Crystal & Case & Method & Remark & Screening function (0.9 Å apart) & Screening function (1 Å apart) & Screening function (1.1 Å apart) \\
\hline
Tc–Bi pair (neutral atoms, isolated) & lowest-energy electronic solution found, interaction potential in units of the bare nucleus–nucleus Coulomb energy & scalar-relativistic r2SCAN & not checked against measurements & 0.00842 & 0.00598 & 0.00431 \\